## hydroxylated m-HfO$_2$(001) slab with 7.6 bridge-bonded OH per nm² of surface, surface O atom (bonded to H and 2 Hf; 0.2 Å below the adsorbate-free surface's top heavy atom) beside reacted NF3 (split into NO (with O from the slab, on O) and 3 × F (on Hf)), adsorption density 0.95 nm⁻²
r²SCAN+rVV10 results
remark: other products may be lower
O–H bond length: 0.96 Å
shortest O–Hf bond: 2.08 Å
d$_{max}$(O–Hf): 2.14 Å

## gas-phase ligand exchange NiCp(NO) + AlCl3 → NiCl(NO) + AlCpCl2
ωB97X-D3(BJ) results
remark: spin-contaminated
ΔS$_r$(T = 298 K, P = 1 bar): 26.2 J/(mol K)
change in zero-point energy on reaction: -0.7 kJ/mol

## ZrCpCl3* + AlH$_3$* → ZrCpCl2* + AlH$_3$Cl* on Al-terminated D0_23-ZrAl$_3$(110)
harmonic transition-state theory on r²SCAN+rVV10//rev-vdW-DF2 results
remark: the same calculation in rev-vdW-DF2 missed its lab check on barriers; the saddle is mainly another motion than the bond's breaking; further bonds break past the saddle
log10 of the forward rate constant in s⁻¹ at 200 °C, per site at unit coverages: 7.2
log10 of the forward rate constant in s⁻¹ at 300 °C, per site at unit coverages: 8.1
log10 of the forward rate constant in s⁻¹ at 400 °C, per site at unit coverages: 8.8
log10(k$_{rev}$/s⁻¹) at 300 °C, per site at unit coverages: 6.6

## SiH$_3$N(CH$_3$)$_2$* → SiH$_2$N(CH$_3$)$_2$* + H* over Ni/Si-terminated NiSi(111) carrying 1.9 dmap/nm², 1.54 nm² cell, dmap: 1-dimethylamino-2-propoxide
RPBE//rev-vdW-DF2 results
remark: the layer has a lower arrangement that the search missed; any barrier to entering the layer is left out
E$_{TS}$ − E(gas-phase reactant): 0.18 eV

## SiO$_2$(101) (α-cristobalite, 4.9 single silanols/nm²), reaction O-H* + In(NMe2)3 → O-In(NMe2)2* + HNMe2 (first ligand exchange), A$_{cell}$ = 1.63 nm²
HSE06-D3(BJ)//r²SCAN+rVV10 with a ωB97M-V cluster correction results
remark: r2SCAN+rVV10 missed its lab check on barriers; no saddle was found; other bonds change too
overall energy barrier including desorption (largest rise from any state to a subsequent one): 0.95 eV

## theta-Al$_2$O$_3$ (space group C2/m, monoclinic), hafnium–vacancy complex (Hf$_{Al}$–Va$_{Al}$), charge -1, spin 1/2, on the Al site with 4 O at a mean 1.77 Å and the Al site with 6 O at a mean 1.93 Å, about Cs symmetry, nucleus: Al with 4 O at 1.75 to 1.79 Å, 4.33 Å from the atom with the most spin, mean of 2 alike
PBEsol on HSE06 geometries results
²⁷Al quadrupolar coupling constant: 5.45 MHz
∫(ρ↑ − ρ↓) dV over the atom's Voronoi cell: 0.001 electrons

## N on O's site near the interface of amorphous HfO2 on amorphous In3GaZn2O8, 0.5 Å into the amorphous HfO2 from interface 1, at a site bonded to 2 Hf + 1 In + 1 Zn, Fermi level at the VBM of amorphous In3GaZn2O8, against N2 molecules and O2 molecules
HISS results
remark: one site in one model; includes a wider rearrangement of the stack; not converged with the cell's size; not checked against measurements
E$_f$ (q = +5): -4.34 eV
E$_f$ (q = +4): -2.91 eV
E$_f$ (q = +3): 0.07 eV

## Ru(0001) (clean), band of the skeletal bend at N bonded to two C, Hf and Ru (the lower in wavenumber of 2 such; one mode per cell) at the reacting site after the step Hf(NMe2)4 → Hf(NMe2)3* + NMe2*, 1.0 nm² per periodic cell
r²SCAN+rVV10 results
remark: not checked against measurements; the product may have lower forms
I$_{IR}$ per cell (E ⊥ surface): 0.7 km/mol

## V_O near the interface of orthorhombic HfO$_2$ with its (100) face on amorphous SiO$_2$, at a depth of 0.7 Å inside the orthorhombic HfO$_2$, measured from interface 1, with 2 Hf nearest neighbours
TASK results
remark: one site in one model; a lower state of another sort isn't counted; the same calculation in HSE06 missed its lab check
effective Hubbard correlation energy U of the defect at charge +1: 0.58 eV

## amorphous In-Zn-O with In:Zn = 5:1, In atom (bonded to 6 O at 2.08 to 2.26 Å), no defects, quench #7
r2SCAN meta-GGA results
remark: such values missed their lab check, which had only other elements; a learned potential made the glass
¹¹⁵In quadrupolar coupling constant C_Q: -160 MHz
asymmetry parameter η of the electric field gradient tensor: 0.39

## antipolar o-HfO$_2$ (Pbca) with 6.25% Gd cation substitution compensated by 1.56% vacancies on the O sublattice, epitaxial constraint: polar phase (001), biaxial strain +2%, orientation of lowest energy for this phase, 1 SQS, Hf$_{30}$Gd$_2$O$_{63}$
DFT-LDA results
remark: not checked against measurements
shortest cell edge in the pseudocubic setting: 4.906 Å
intermediate pseudocubic lattice parameter: 5.095 Å
longest pseudocubic lattice parameter: 5.303 Å

## β-Si3N4(0001) with 6.0 NH2 and 6.0 NH per nm², C atom (in a molecule with no bond to the surface; bonded to 3 H and C; one of 4 alike) of intact adsorbed SiH2(NEt2)2, coverage 0.67 per nm²
r²SCAN ΔSCF on r²SCAN+rVV10 geometries results
remark: its lab check passed, but had no case like this
C 1s binding energy (referenced to the vacuum level of the adsorbate-free surface, calibrated to one measured line): 289.26 eV